Calculated properties

Task: estimate the r2SCAN meta-GGA result for Ti5W3B4N4 in Pmm2.
Answer: cell volume per atom 10.0 A^3/atom